Within HSE06, Se substituting for W in CaWO4 (space group I41/a) (10% Se) is found to have a calculated largest gap near E_F of 5.876 eV and a calculated energy gap between occupied and unoccupied states of 5.876 eV.

Within WC, the (101) face of intermetallic NbRh5In4 (space group P4/mmm) (11.9 Å thick layer) is found to have a work function φ of 3.8 eV.

The (100) face of intermetallic Ti2Ga5 (space group P4/mbm) (18.1 Å thick layer) was studied in PBEsol+D3(BJ)+SOC, where its work function φ equals 3.9 eV.

Within PBEsol+DMFT, InVO4-I is found to have a largest screened d-shell local moment in the paramagnetic phase of 0.000 μB and a maximum instantaneous local moment of a d shell of 1.480 μB.

A neutral Zr vacancy (VZr) in intermetallic ZrAgCu (space group P-6m2) (calculated in a cell of 36 atoms) was studied in GAM, where its DOS near E_F (about ±0.4 eV) equals 0.724 states/eV per atom.

Within SevenNet-l3i5 (machine-learned potential), Ge replacing Sb (GeSb) in cesium potassium silver antimonide (CsKAgSb) (space group P21/m) (1 in every 8 substituted) (remark: doubtful: it relaxed to a cell whose proportions differ from the given one's by over 8%) is found to have a substitution energy of 1.5 eV.

tin platinum sulfide (Sn3Pt2S10) (space group C2/m) was studied in LDA (remark: doubtful: it includes the strain energy of another functional's geometry), where its formation energy equals -0.5 eV per atom.

hafnium platinum oxide (HfPt2O6) (space group P-31m) was studied in r²SCAN (remark: doubtful), where its conduction-band effective mass equals 0.80 m0.

BaSeAs2O8 (space group C2/m) was studied in SevenNet-0 (machine-learned potential), where its bulk modulus B_0 equals 29 GPa.

Within r²SCAN, the (110) face of intermetallic AgZnGa (space group I4mm) (12.2 Å thick layer) is found to have a mean NN distance of 2.687 Å, a film thickness (nucleus to nucleus) of 9.867 Å and a shortest interatomic distance of 2.666 Å.

Within LDA, GeC (space group P-6m2) is found to have a calculated E_g^dir of 1.418 eV.

Within PBEsol, NbCrS5 (space group P21/m) is found to have a calculated energy band gap of 0.0 eV.

A neutral B-on-Al antisite defect (BAl) in AlBN2 (space group R3m) (52-atom cell, μ_i = μ_i(pure element)) was studied in PBEsol+D3(BJ), where its E_f equals -0.4 eV.

A neutral K vacancy (VK) in scheelite-type KReO4 (calculated in a cell of 24 atoms) was studied in r²SCAN, where its average outward displacement of the defect's nearest neighbors equals 0.065 Å and its greatest distance moved by any host atom equals 0.235 Å.

The (100) face of copper germanide (Cu5Ge) (space group C2/m) (11.4 Å thick layer) was studied in SG4 (remark: doubtful: it includes the strain energy of another functional's geometry), where its specific surface energy equals 1.7 J/m^2.

La4Sn3PbO4 (space group I4mm) was studied in rev-vdW-DF2, where its formation energy equals -2.3 eV per atom.

Within WC, BeZnSiGeAs4 (space group I-4) is found to have a conduction-band effective mass of 0.30 m0.

The (100) surface of BaAgF5 (space group P-1) (8.3 Å film) was studied in r²SCAN, where its EA equals 5.7 eV.

Within PBEsol, the (001) face of intermetallic YbAu3 (space group Pmmn) (5.2 Å thick layer) is found to have a mean NN distance of 2.892 Å, a film thickness (nucleus to nucleus) of 3.400 Å and a shortest interatomic distance of 2.889 Å.

Within LDA, a neutral Bi vacancy (next to 6 S) in Bi3TeS2 (space group P-3m1) (48-atom cell) is found to have a calculated energy gap between occupied and unoccupied states of 0.000 eV.

Within LDA, the (100) face of calcium yttrium oxide (CaY2O2) (space group I4/mmm) (3.9 Å thick layer) (remark: doubtful: it includes the strain energy of another functional's geometry) is found to have a specific surface energy of 0.8 J/m^2.

Within PBEsol, P replacing Bi (P_Bi) in intermetallic Hf6VBi2 (space group P31m) (1 in every 6 substituted) is found to have a DOS near E_F (about ±0.4 eV) of 0.774 states/eV per atom.

Within PBEsol, the (101) face of tetragonal BaFe2As2 (7.5 Å thick layer) is found to have a specific surface energy of 1.1 J/m^2.

Within MACE-MPA-0 (machine-learned potential), KIBr (space group C2/m) is found to have a bulk modulus B_0 of 10 GPa.

Within r²SCAN, Ta replacing Ca (TaCa) (next to 6 Ge) in calcium indium germanide (CaInGe) (space group P63/mmc) (1 in every 12 substituted) is found to have an average distance from the dopant site to its 6 nearest neighbors of 2.760 Å and a volumetric strain based on volume per atom of -0.503 %.

A neutral Y-on-Zn antisite defect (YZn) in intermetallic Y2CoZn (space group P4/mmm) (32-atom cell, μ_i = μ_i(pure element)) was studied in r²SCAN, where its E_f equals 2.0 eV.

The (100) face of palladium tin arsenide (Pd8SnAs2) (space group P-1) (13.4 Å thick layer) was studied in HSE06, where its calculated energy band gap equals 0.0 eV.

Within r²SCAN, Pb replacing Al (PbAl) (site 1 of 5) in Al5PSb4 (space group R3m) (1 in every 20 substituted) (remark: doubtful: the moment doesn't fit the electron count, so bands are partly filled on this k-mesh) is found to have a net spin magnetization integrated over the cell of 0.556 μB and a max. atomic spin moment m_s of 0.081 μB.

Within MACE-MPA-0 (machine-learned potential), the (11-20) face of indium scandium oxide (InScO3) (space group R3m) (5.1 Å thick layer) is found to have a specific surface energy of 1.1 J/m^2.

A neutral Ti vacancy (site 1 of 4) in Ti4TaRu3Cu2 (space group Cm) (30-atom cell, from the pure elements) was studied in PET-OMat-S (machine-learned potential), where its E_f equals 2.3 eV.

Within r²SCAN, Sb replacing W (SbW) in intermetallic WPt2 (space group Immm) (1 in every 9 substituted) is found to have a DOS near E_F (about ±0.4 eV) of 0.487 states/eV per atom.

Within HISS, the (100) surface of HfNb2CN2 (space group I4mm) (9.4 Å film) (remark: doubtful: it includes the strain energy of another functional's geometry) is found to have a specific surface energy of 3.0 J/m^2.